r2SCAN + T-matrix and Boltzmann transport run on 4H-silicon carbide, As_C center, 4H polytype, C(h) site, q = +1, no phonon-carrier scattering, defect concentration 1×10²⁰ cm⁻³, directionally averaged (remark: this method missed its lab check on dopants that give free carriers; the defect's scattering is probably a little low) finished: lattice thermal conductivity (T = 300 K, boundary mean free path Λ_b = 20 nm) = 24.7 W/(m·K), lattice thermal conductivity (T = 300 K, boundary mean free path Λ_b = 100 nm) = 51.7 W/(m·K), lattice thermal conductivity (T = 300 K, boundary mean free path Λ_b = 1000 nm) = 90.1 W/(m·K)
r2SCAN + T-matrix and Boltzmann transport run on wurtzite AlN (space group P63mc), interstitial Si, charge +2, no free-carrier scattering, 1e20 defects/cm³, averaged over directions (remark: this method missed its lab check on dopants that give free carriers; the defect's scattering is probably a little low; rough, as a distortion around the defect is nearly unstable) finished: lattice thermal conductivity (T = 300 K, boundary mean free path Λ_b = 20 nm) = 24.6 W/(m·K), lattice thermal conductivity (T = 300 K, boundary mean free path Λ_b = 100 nm) = 48.0 W/(m·K), lattice thermal conductivity (T = 300 K, boundary mean free path Λ_b = 1000 nm) = 79.6 W/(m·K)